- NiCu2 in P-3m1: HSE06 density of states within about 0.4 eV of the Fermi energy 0.389 states/eV per atom
- Sc3NiAl5 in P-62m: SCAN mean atomic volume 17 A^3/atom